{"formula": "Si-O cleavage by aqueous HF/CH3COOH in a Si(OSiH3)2F-OSiH3 cluster representing SiO2", "case": "3 further explicit waters, etchant at 1 mol/L, its parts already together, associative path", "xc": "PBE0-D3(BJ)/SMD//B3LYP-D4", "remark": "this method missed its lab check", "Gibbs energy of the reactant complex relative to the separated reactants (25 °C) [kJ/mol]": 36.0, "Gibbs energy of the first transition state relative to the separated reactants (Si-F forms, 25 °C) [kJ/mol]": 52.3, "Gibbs energy of the first intermediate relative to the separated reactants (adduct, 25 °C) [kJ/mol]": 35.6, "Gibbs energy of the second intermediate relative to the separated reactants (adduct, 25 °C) [kJ/mol]": 47.6, "Gibbs energy of the product complex relative to the separated reactants (25 °C) [kJ/mol]": 37.5}
{"formula": "the gas-phase dissociation WO(OMe) → WO + OCH3", "xc": "ωB97M-V//ωB97X-D3(BJ)", "remark": "not checked against measurements; a ground state's spin is unsure", "bond dissociation energy at 0 K [eV]": 4.28}
{"formula": "isolated neutral Ga–Au atom pair", "case": "lowest electronic state found, relative to the separate atoms", "xc": "scalar-relativistic CCSD(T)", "remark": "not checked against measurements", "interaction energy (1.5 Å apart) [eV]": 17.36, "interaction energy (1.6 Å apart) [eV]": 9.601, "interaction energy (1.8 Å apart) [eV]": 1.426, "interaction energy (2 Å apart) [eV]": -1.832, "interaction energy (2.2 Å apart) [eV]": -2.981}
{"formula": "bare (110) face of molybdenum", "case": "reaction Hf(NMe2)4 → C8H23HfN4* + H* (by C-H scission; Hf(NMe2)4 = tetrakis(dimethylamido)hafnium) at a full inhibitor layer of acetic acid (bound by AcOH → C2H3O* + O* + ½ H2; 3.9 per nm²), less one molecule per cell,, 1.54 nm² cell", "xc": "rev-vdW-DF2//r2SCAN+rVV10", "remark": "not checked against measurements", "reaction energy (from the separated reactants to the adsorbed products) [eV]": -2.17}
{"formula": "cubic Nb", "sg": "Im-3m", "case": "freestanding 0.94 nm (110) film, 4 atomic layers", "xc": "r²SCAN", "density of states at the Fermi level [states/(eV atom)]": 1.30}
{"formula": "the aqueous cleavage of the Si-N bond of Si(NH2)2-NH in the ring Si(NH2)2NH(SiH2NH) (a cluster model of silicon nitride) by acid hydrolysis with H3O⁺", "case": "3 further explicit waters, etchant at 1 mol/L, an alternative to the lowest path found, associative path", "xc": "r2SCAN-D4/SMD//B3LYP-D4", "remark": "this method missed its lab check; ωB97M-V's Si-N barriers are far below those from measured etch rates", "Gibbs energy barrier at 25 °C (largest rise from the reactants or any minimum reached first) [kJ/mol]": 15.2}
{"formula": "rhombohedral ZnInGaO4", "sg": "R3m", "case": "W_In center, ordered model, charge +3, no free-carrier scattering, 1e20 defects/cm³", "xc": "r2SCAN + T-matrix and Boltzmann transport", "remark": "this method missed its lab check on dopants that give free carriers; the change in the bonds probably reaches beyond the atoms calculated; the real, disordered material conducts heat much less well", "mean phonon-defect scattering rate from the mass change alone (0.5 THz) [ns⁻¹]": 0.0057, "mean phonon-defect scattering rate from the mass change alone (1 THz) [ns⁻¹]": 0.098, "mean phonon-defect scattering rate from the mass change alone (1.5 THz) [ns⁻¹]": 0.68, "mean phonon-defect scattering rate from the mass change alone (2 THz) [ns⁻¹]": 5.7, "mean phonon-defect scattering rate from the mass change alone (3 THz) [ns⁻¹]": 15, "mean phonon-defect scattering rate from the mass change alone (4 THz) [ns⁻¹]": 27}
{"formula": "amorphous Ga-Zn mixed oxide with a molar Ga-to-Zn ratio of 1:1", "case": "Ga atom (neighbours O at 1.82, 1.91 and 1.99 Å; nearest metal Zn at 2.81 Å; 2.94 Å from the defect) with the most spin in its sphere at an O vacancy holding one H (charge 0; as H on metal; the missing O was bonded to 2 Ga and 1 Zn; nearest metals Ga at 1.8 Å, Zn at 2.0 Å, Ga at 2.9 Å, Zn at 3.0 Å and Zn at 3.1 Å)", "xc": "r²SCAN", "remark": "not checked against measurements; a learned potential made the glass; this method's Ga and In couplings were 30 to 70% too small in two measured radicals; the isotropic part lacks core polarization; this form is never the stable one in HSE06", "isotropic ⁶⁹Ga hyperfine coupling [MHz]": 2289, "principal ⁶⁹Ga hyperfine value (smallest in size) [MHz]": 2219, "principal ⁶⁹Ga hyperfine value (middle in size) [MHz]": 2221, "principal ⁶⁹Ga hyperfine value (largest in size) [MHz]": 2427}
{"formula": "PF3⁻ + Ru(CO)2 fragmentation channel in DEA to gaseous Ru(CO)2(PF3)", "xc": "B2GP-PLYP-D3(BJ)//ωB97X-D3(BJ)", "remark": "not checked against measurements", "thermochemical threshold energy at 0 K [eV]": 2.04}
{"formula": "bixbyite Sc2O3", "case": "Vac_Sc center, charge -3, on the Sc site with 6 O at 2.12 Å, atom: O with 3 Sc at 1.97 to 2.08 Å, 2.4 Å from the defect", "xc": "r2SCAN ΔSCF", "remark": "such values missed their lab check", "core-level O 1s binding-energy shift (relative to the perfect crystal) [eV]": -1.37, "initial-state part of the O 1s shift (relative to the perfect crystal) [eV]": -1.32, "final-state (screening) part of the O 1s shift (relative to the perfect crystal) [eV]": -0.05}
{"formula": "B-Ta2O5", "case": "Mo_i center", "xc": "HSE", "remark": "a lower state may be missing; this method missed its lab check on levels", "emission width at 300 K (electron capture at charge +5) [eV]": 0.71}
{"formula": "gas-phase dissociative ionization e⁻ + TaCl5(PMe3) → TaCl5⁺ + PMe3 + 2 e⁻", "xc": "r2SCAN-D4//ωB97X-D3(BJ)", "remark": "not checked against measurements", "thermochemical threshold energy at 0 K [eV]": 11.45}
{"formula": "the gas-phase dissociative electron attachment e⁻ + SiHMeCl → SiMeCl + H⁻", "xc": "ωB97M-V//ωB97X-D3(BJ)", "remark": "not checked against measurements", "thermochemical threshold energy at 0 K [eV]": 1.52}
{"formula": "OH-terminated α-cristobalite SiO2(101), 4.9 single SiOH/nm²", "case": "reaction O-AlMe(OiPr)* + H → O-Al(OiPr)* + CH4 (ligand's removal by a hydrogen atom; following O-H* + AlMe2(OiPr) → O-AlMe(OiPr)* + CH4; the grafted Al is bonded to one O and one OH of the surface), 1.63 nm² cell", "xc": "rev-vdW-DF2//r2SCAN+rVV10", "remark": "not checked against measurements", "adsorption energy before reaction (negative if bound) [eV]": -0.05, "reaction energy (from the separated reactants to the separated products) [eV]": -1.03, "reaction energy (from the separated reactants to the adsorbed products, before desorption) [eV]": -1.23, "desorption energy of the gaseous product [eV]": 0.21}
{"formula": "diffusion of the Mo vacancy in bulk C11b MoSi2", "xc": "GGA-PBEsol", "remark": "not checked against measurements", "migration barrier [eV]": 5.62}
{"formula": "amorphous Al2O3 surface with F at an areal density of 7.2 atoms/nm²", "case": "Cl atom (bonded to Si, and to Al of the surface) of intact adsorbed SiH2Cl2, coverage 0.90 per nm²", "xc": "PBEsol ΔSCF on r2SCAN+rVV10 geometries", "remark": "not checked against measurements; one small patch, and a learned potential made the glass; the surface is metastable, as it has a lower form", "core-level Cl 2p3/2 binding-energy shift (relative to Cl bonded to Si in gaseous SiH2Cl2) [eV]": 0.32}
{"formula": "Cu", "sg": "Fm-3m", "case": "S on Cu's site at the 1/2⟨110⟩ edge dislocation, Burgers vector 1/2⟨110⟩, line along ⟨112⟩, glide plane (111), one defect per 8.7 Å of line", "xc": "r2SCAN on PBEsol geometries", "remark": "this method missed its lab check", "binding energy to the dislocation (positive if they attract) [eV]": 0.27}
{"formula": "interstitial hydrogen near the interface between amorphous HfO2 and the underlying amorphous InGaZnO4", "case": "5.2 Å into the amorphous HfO2 from interface 1, bonded to 1 O at charge +1, bonded to 2 Hf at charge -1", "xc": "HSE", "remark": "one site in one model", "net spin moment (charge state +1) [μB]": 0.00, "length of the H atom's shortest bond, to O (charge state +1) [Å]": 0.979, "intrinsic atomic orbital (IAO) charge of the H atom (charge state +1) [e]": 0.38}
{"formula": "gas-phase dissociative ionization e⁻ + MoCl4(OMe) → MoCl4 + OCH3⁺ (rearranged) + 2 e⁻", "xc": "PBE0-D3(BJ)//ωB97X-D3(BJ)", "remark": "not checked against measurements", "thermochemical threshold energy at 0 K [eV]": 9.48}
{"formula": "gaseous gallium tribromide (GaBr3)", "case": "Ga atom (bonded to 3 Br), isolated molecule", "xc": "r2SCAN+rVV10", "bond length Ga-Br [Å]": 2.25}
{"formula": "amorphous HfO2 with 6.7 OH per nm²", "case": "HCOOH adsorbed, 1.19 nm² cell", "xc": "ωB97M-V//r2SCAN+rVV10", "remark": "not checked against measurements; one patch of a glass that a learned potential made", "molecular adsorption energy (negative if bound) [eV]": -1.19}
{"formula": "cyclo[C(CH2CH3)CH2CH2CH2CH]/RuAl(100) adsorption system (Al-terminated surface)", "xc": "optB88-vdW//rev-vdW-DF2", "remark": "the same calculation in rev-vdW-DF2 missed its lab check", "adsorption energy (negative if bound) [eV]": -1.11, "formation energy (against CH4(g) and H2(g)) [eV]": 4.76}
{"formula": "product complex of the gas-phase ligand exchange Cu(Me-amd) + Si2H6 → CuH + CH3NC(CH3)N(CH3)SiH2SiH3", "case": "singlet; Me-amd: N,N'-dimethylacetamidinate", "xc": "ωB97X-D3(BJ)", "Cu-N distance (bond that the reaction breaks) [Å]": 1.95, "Cu-N Mayer bond order (bond that the reaction breaks)": 0.49, "Si-H distance (bond that the reaction breaks) [Å]": 3.42, "Si-H Mayer bond order (bond that the reaction breaks)": 0.00, "Cu-H distance (bond that the reaction forms) [Å]": 1.52, "Cu-H Mayer bond order (bond that the reaction forms)": 0.94}
{"formula": "gas-phase dissociation Ir(hfac)(cod) → Ir(hfac) + cod", "case": "cod: 1,5-cyclooctadiene, hfac: hexafluoroacetylacetonato", "xc": "ωB97M-V//ωB97X-D3(BJ)", "remark": "not checked against measurements", "bond dissociation energy at 0 K [eV]": 5.10}
{"formula": "interstitial O2 in a-InGaZnO with In:Ga:Zn = 4:2:3", "case": "at a site beside a void where it rests at charge 0 as a triplet O2 molecule, with O bonded to no metal, and O bonded to In at 2.58 Å", "xc": "HISS", "remark": "a learned potential made the glass; not checked against measurements, and a related check on crystals missed; one site in one model", "transition level below conduction band (0/-2) [eV]": 1.24, "transition level below conduction band (0/-1) [eV]": 1.37, "transition level below conduction band (-1/-2) [eV]": 1.10}
{"formula": "isolated neutral Cs–Bi atom pair", "case": "lowest electronic state found, spin-unrestricted", "xc": "scalar-relativistic r2SCAN", "expectation value of S² (0.4 Å apart)": 0.00, "expectation value of S² (0.45 Å apart)": 0.00, "expectation value of S² (0.5 Å apart)": 0.00, "expectation value of S² (0.6 Å apart)": 0.00, "expectation value of S² (0.7 Å apart)": 1.00, "expectation value of S² (0.8 Å apart)": 2.01}
{"formula": "adsorption structure of MoF6 on bare, non-hydroxylated β-Mo2N(001)", "case": "coverage 0.69 per nm², intact", "xc": "vdW-DF2", "remark": "the same calculation in r2SCAN+rVV10 missed its lab check; partly dissociated, with a bond stretched by over 18%; the surface is metastable, as it has a lower form", "adsorption energy (negative if bound) [eV]": -3.63}
{"formula": "splitting of a free AlFI2 molecule into neutral AlFI and I fragments", "xc": "ωB97M-V//ωB97X-D3(BJ)", "remark": "not checked against measurements", "bond dissociation energy at 0 K [eV]": 3.37}
{"formula": "polar o-ZrO2 co-doped on the cation sublattice with Lu (3.12%) and Ta (3.12%)", "case": "stress-free, one quasi-random Zr30LuTaO64 cell, uniform polarization reversal through the tetragonal structure", "xc": "LDA", "remark": "not checked against measurements", "switching barrier [meV per formula unit]": 38.4, "energy of the reversed state relative to the start, with the dopants left in place [meV per formula unit]": -1.0, "spontaneous polarization (half the charge switched along c) [μC/cm²]": 56.4}
{"formula": "N on O's site in amorphous In-Ga oxide (In:Ga = 2:1)", "case": "at an O site originally bonded to Ga at 1.81 Å, In at 2.14 Å, In at 2.28 Å, Fermi level at the conduction band minimum, against ½N2 and ½O2", "xc": "HISS", "remark": "a learned potential made the glass; not checked against measurements, and a related check on crystals missed; one site in one model", "formation energy (charge +1) [eV]": 6.00, "formation energy (charge -1) [eV]": 3.83}
{"formula": "step HF* + O* → OH* + F* on the (111) facet of Ir", "xc": "rev-vdW-DF2", "F-H distance in the transition state (breaking bond) [Å]": 1.05, "H-O distance in the transition state (forming bond) [Å]": 1.40, "magnitude of the transition state's imaginary frequency (rigid slab) [cm-1]": 206, "net Bader charge on the adsorbate in the transition state [e]": -0.87, "zero-point correction to the forward barrier [eV]": 0.00}
{"formula": "gas-phase dissociative ionization e⁻ + TaCl5(thf) → TaCl4(thf) + Cl⁺ + 2 e⁻", "case": "thf: tetrahydrofuran", "xc": "ωB97M-V//ωB97X-D3(BJ)", "remark": "not checked against measurements", "thermochemical threshold energy at 0 K [eV]": 16.56}